Computed values

r²SCAN gives CsNa2AuO2 [No. 58] an Au-site Vzz of -57.1 ×10²¹ V/m², an EFG asymmetry parameter η at the Au site of 0.04, a magnitude of e²qQ/h at the Au site of 755 MHz and a highest nuclear quadrupole resonance frequency of gold of 378 MHz.
r²SCAN predicts that YMnIrSi2 [No. 119] has a Mn-site Vzz of -0.60 ×10²¹ V/m² and an EFG asymmetry parameter η at the Mn site of 0.79.
r²SCAN+rVV10 gives La3AuSiSe7 [P63] an Au-site Vzz of 34.7 ×10²¹ V/m² and an EFG asymmetry parameter η at the Au site of 0.00.
r²SCAN predicts that KBaOsO4 [I4mm] has an Os-site Vzz of -30.5 ×10²¹ V/m², an EFG asymmetry parameter η at the Os site of 0.00, a magnitude of e²qQ/h at the Os site of 633 MHz and a highest nuclear quadrupole resonance frequency of osmium of 317 MHz.
r²SCAN+rVV10 gives PtTe5 [No. 65] a Pt-site Vzz of 9.71 ×10²¹ V/m² and an EFG asymmetry parameter η at the Pt site of 0.37.
r²SCAN gives LaAu2Ga [P63/mmc] an Au-site Vzz of 7.15 ×10²¹ V/m² and an EFG asymmetry parameter η at the Au site of 0.00.
r²SCAN gives Y2Ga [No. 140] an Y-site Vzz of 6.26 ×10²¹ V/m², an EFG asymmetry parameter η at the Y site of 0.55, a Ga-site Vzz of 7.27 ×10²¹ V/m², an EFG asymmetry parameter η at the Ga site of 0.00, a magnitude of e²qQ/h at the Ga site of 30.0 MHz and a highest nuclear quadrupole resonance frequency of gallium of 15.0 MHz.
r²SCAN gives Ir2Ga13 [No. 2] an Ir-site Vzz of 14.0 ×10²¹ V/m², an EFG asymmetry parameter η at the Ir site of 0.54, a magnitude of e²qQ/h at the Ir site of 277 MHz and a highest nuclear quadrupole resonance frequency of iridium of 145 MHz.
r²SCAN gives Ni4Rh7Ir [No. 2] an Ir-site Vzz of -3.96 ×10²¹ V/m², an EFG asymmetry parameter η at the Ir site of 0.48, a magnitude of e²qQ/h at the Ir site of 78.2 MHz and a highest nuclear quadrupole resonance frequency of iridium of 40.6 MHz.
r²SCAN predicts that LaIrGa6 [No. 123] has an Ir-site Vzz of 6.03 ×10²¹ V/m² and an EFG asymmetry parameter η at the Ir site of 0.00.
r²SCAN predicts that SrPtAu2In [No. 44] has a Pt-site Vzz of 19.8 ×10²¹ V/m² and an EFG asymmetry parameter η at the Pt site of 0.96.
r²SCAN predicts that NiRh4Ir2Pt2 [No. 12] has an Ir-site Vzz of -5.19 ×10²¹ V/m² and an EFG asymmetry parameter η at the Ir site of 0.32.